Calculated properties

With r2SCAN+U, we obtain for Ba2NiNbO6 in P6_3mc, #186 (remark: the crystal is unstable) a decomposition energy per O2 released of 1.09 eV per molecule.

With r²SCAN, we obtain for Tl8Ru8O27 in P-4m2, #115 a decomposition energy per O2 released of 1.89 eV per molecule and a weight fraction released as O2 in the first step of 0.2 %.

Calculations on Ba2NiIrO6 in P3m1, #156 with r2SCAN+U (remark: the crystal is unstable) yield a decomposition energy per O2 released of 3.55 eV per molecule.

With r2SCAN+U, we obtain for cesium chromate in Pnma, #62 (species: O2) a decomposition energy per O2 released of 5.24 eV per molecule and a weight fraction released as O2 in the first step of 3.5 %.

With r²SCAN, we obtain for NaAg3O4 in Pm-3n, #223 a decomposition energy per O2 released of 0.71 eV per molecule and a weight fraction released as O2 in the first step of 7.8 %.

With r²SCAN, we obtain for Ca2Pt2O7 in Fd-3m, #227 (remark: the crystal is unstable) a decomposition energy per O2 released of -0.80 eV per molecule.

Calculations on K2Os2O9 in P2_1, #4 with r²SCAN yield a decomposition energy per O2 released of 0.50 eV per molecule and a weight fraction released as O2 in the first step of 2.7 %.

Calculations on Bi4V2W2O17 in P1, #1 with r2SCAN+U (remark: the crystal is unstable) yield a decomposition energy per O2 released of 2.43 eV per molecule.

Calculations on Ba2CoSbO6 in P-6m2, #187 with r2SCAN+U (remark: the crystal is unstable) yield a decomposition energy per O2 released of 0.42 eV per molecule.

Calculations on NaSr2IrO6 in P2_1/c, #14 with r²SCAN yield a decomposition energy per O2 released of 0.69 eV per molecule and a weight fraction released as O2 in the first step of 1.8 %.

With r²SCAN, we obtain for Sr2CuPaO6 in P21/c (remark: the crystal is unstable) a decomposition energy per O2 released of -1.41 eV per molecule.

Calculations on Ti22Ta2O49 in Pm, #6 with r2SCAN+U (remark: the crystal is unstable) yield a decomposition energy per O2 released of 2.12 eV per molecule.

With r2SCAN+U, we obtain for Ba2ZnNiO5 in P-6m2, #187 (remark: the crystal is unstable) a decomposition energy per O2 released of 0.42 eV per molecule.

With r²SCAN, we obtain for CaAg2O4 in I41/a a decomposition energy per O2 released of 0.81 eV per molecule and a weight fraction released as O2 in the first step of 8.3 %.

With r2SCAN+U, we obtain for Rb6MnW2O12 in C2/m, #12 (remark: the crystal is unstable) a decomposition energy per O2 released of 0.35 eV per molecule.

Calculations on PtSn3O8 in Pmn2_1, #31 with r2SCAN+rVV10 (remark: the crystal is unstable) yield a decomposition energy per O2 released of 1.58 eV per molecule.

With r2SCAN+U, we obtain for WAs2O7 in P1, #1 (remark: the crystal is unstable) a decomposition energy per O2 released of 2.05 eV per molecule.

With r²SCAN, we obtain for sodium perruthenate in I4_1/a, #88 (remark: the crystal is unstable) a decomposition energy per O2 released of -0.07 eV per molecule.

Calculations on K2BiPaO6 in P4/mmm with r²SCAN (remark: the crystal is unstable) yield a decomposition energy per O2 released of 0.98 eV per molecule.

With r2SCAN+U, we obtain for CoGeTeO6 in P42nm (remark: the crystal is unstable) a decomposition energy per O2 released of 2.18 eV per molecule.

Calculations on Li4Co5Ge3O16 in P2, #3 with r2SCAN+U (remark: the crystal is unstable) yield a decomposition energy per O2 released of -0.04 eV per molecule.

Calculations on Y8AlSi2O16(AsO4) in P1 (species: O2) with r²SCAN yield a decomposition energy per O2 released of 4.84 eV per molecule and a weight fraction released as O2 in the first step of 3.4 %.

Calculations on Sn5GeO12 in Pmmm, #47 with r2SCAN+rVV10 (remark: the crystal is unstable) yield a decomposition energy per O2 released of 4.92 eV per molecule.